{"compound": "step in which adsorbed MoO₂Cl₂ and adsorbed Si react to give adsorbed MoO₂Cl and adsorbed SiCl on Mo(111)", "method": "RPBE//rev-vdW-DF2", "remark": "this method puts whole depositions too far uphill", "surface reaction energy ΔE, each adsorbate in its own cell [eV]": 0.33}
{"compound": "wurtzite AlN with La on 8.33% of the cation sites, with the dopants filling whole columns along c", "system": "stress-free, Al44La4N48 cell, single domain", "method": "HSE06 hybrid DFT", "remark": "not checked against measurements", "piezoelectric tensor element e33 [C/m2]": 1.06, "piezoelectric tensor element e31 [C/m2]": -0.51, "piezoelectric tensor element e15 [C/m2]": -0.48, "e31,f [C/m2]": -0.78}
{"compound": "gas-phase oxidative addition of SiH₄ to Pt(CH₃)₂(CO) to form PtH(SiH₃)(CH₃)₂(CO)", "method": "ωB97X-D3(BJ)", "Hirshfeld charge q_Pt in reactant 1 [e]": 0.26, "Si–H interatomic distance for the bond undergoing reaction in the second reactant [Å]": 1.48, "MBO of the reacting Si–H bond in reactant 2": 0.96, "Hirshfeld partial charge on the Si atom of the second reactant [e]": 0.29}
{"compound": "aqueous H₂O₂ + Ta(O)(OH)₂(NHTa(O)(OH)₂) reaction that gives Ta(O)(OH)₂(NH₂) + Ta(O)(OH)₂(OOH)", "system": "1 mol dm⁻³ in pure water, undissociated forms, no explicit solvent", "method": "PBE0-D3(BJ)/SMD//B3LYP-D4", "remark": "checked against only a few measurements", "Δ_rG(25 °C) [kJ/mol]": -25.1}
{"compound": "bixbyite indium oxide", "space_group": "Ia3̄, #206", "system": "manganese substitutional on indium, charge +1, spin 3/2, on the In site with 6 O at a mean 2.18 Å, about S6 symmetry, nucleus: Mn with 6 O at 1.96 Å, part of the defect and with the most spin", "method": "DD-PBE0 on HSE06 geometries", "net spin within the atom's Voronoi cell [electrons]": 3.114}
{"compound": "nucleophilic attack by F⁻(aq) on the SiON model cluster Si(NH₂)₂(OH)-OSiH₃ with rupture of the Si–O bond", "system": "3 extra explicit H2O, [etchant] = 1 M, associative pathway", "method": "LC-ωPBE-D3(BJ)/SMD//B3LYP-D4", "remark": "this method missed its lab check", "ΔG(separated reactants → reactant complex) at 25 °C [kJ/mol]": 29.7, "free energy of the Si–F bond-forming transition state TS1 relative to the isolated reactants at 25 °C [kJ/mol]": 62.9, "ΔG(INT) vs. separated reactants (adduct, 25 °C) [kJ/mol]": 36.6, "Gibbs energy of the Si–O cleavage transition state (TS2) at 25 °C measured from the reactants at infinite separation [kJ/mol]": 76.9, "Gibbs free energy change from the separated reactants to the product complex at 25 °C [kJ/mol]": 21.4}
{"compound": "Ta at the (11-23)[1-100] symmetric tilt grain boundary in hcp Ru", "system": "substituting for Ru, 3.63 solute atoms per nm²", "method": "r2SCAN + Landauer transport", "remark": "this method missed its lab check on pure metals' clean boundaries; may not be converged", "solute-induced increase in specific grain boundary resistance [fΩ m²]": 0.038, "area-specific resistance [fΩ m²]": 0.687, "average electron reflection coefficient [%]": 54.5, "Landauer conductance divided by cross-sectional area [×10¹⁵ S/m²]": 0.7924}
{"compound": "aqueous cleavage of the Zn-O bond of Zn(OH)(H2O)2-OGa(OH)2(H2O) (a cluster model of an oxide of In, Ga, Zn or Sn, such as IGZO or ITO) by acid hydrolysis with H3O⁺", "system": "hydrolysis in 1 M etchant with 3 extra explicit solvent waters", "method": "r2SCAN-D4/SMD//B3LYP-D4", "remark": "this method missed its lab check; the change with temperature is unreliable; the metal has fewer neighbors than in many solids, so may react far more easily than its film; the metal may hold too few waters; ωB97M-V's barriers on metals are below measured ones; forms with a further bridge, which can be much lower, were left out", "log₁₀(k_TST/s⁻¹) per bond (80 °C, [etchant] = 1 M)": 10.2, "log₁₀(k_TST/s⁻¹) per bond (160 °C, [etchant] = 1 M)": 10.6}